Calculated properties

| Crystal | Symmetry | Method | Result |
|---|---|---|---|
| B7NP6 | #146 | GFN1-xTB (tight binding) | harmonic mean of the directional hole effective masses 0.332 mₑ; shear modulus (VRH average) 151.0 GPa; Young's modulus E in the Hill approximation 355.1 GPa; c11 396.2 GPa; c12 82.06 GPa |
| BeZn2S3 | #156 | GLLB-SC | harmonic mean of the directional hole effective masses 0.479 mₑ |
| LiTaPtZn | #216 | LDA | harmonic mean of the directional hole effective masses 0.279 mₑ |
| BaAuSeF | #129 | PBEsol+U | harmonic mean of the directional hole effective masses 0.434 mₑ |